First-principles data

Compound; Symmetry; Theory; Shear modulus [GPa]; Young's modulus [GPa]; experiment
TlYSe4; P4/nbm, tetragonal; DFT-r2SCAN; 22; 57; -
Ho3Ni2Sn3; Cmcm; DFT-r2SCAN; 53; 133; -
NaGdCu6O8; Pm-3; r2SCAN+U; 56; 151; -
inverse spinel MgGa2O4; Imma; r2SCAN+U; 101; 259; -
In2CS; I-42d, tetragonal; DFT-r2SCAN; 40; 103; -
Hf4Se; I-42d, tetragonal; DFT-r2SCAN; 54; 141; -
EuIrSi3; I4mm, tetragonal; DFT-r2SCAN; 65; 167; -
Li2Ca3Zn2P4; P-3m1, trigonal; r2SCAN+rVV10; 48; 116; -
Y2AsTe; R-3m; DFT-r2SCAN; 46; 114; -
B-tantala; -; r2SCAN+rVV10; 79; 199; Ta2O5 (phase not stated): shear modulus 58 GPa (effective C44 of textured sputtered film, surface acoustic waves), Young's modulus 144 GPa (film, dual ion beam sputtered, after annealing)
KTa2Te4; Pmm2, orthorhombic; r2SCAN+rVV10; 19; 49; -
ScNbNi2Sn2; R3m; r2SCAN+rVV10; 80; 199; -
monoclinic erbium oxyhydroxide; -; r2SCAN+rVV10; 68; 173; -
shirokshinite (KNaMg2Si4O10F2); -; DFT-PBEsol; 23; 61; -
CaNiCrO(PO4)2; Pnma, orthorhombic; r2SCAN+U; 47; 121; -
Y3RuAl3Si2; P-62m, hexagonal; DFT-r2SCAN; 74; 178; -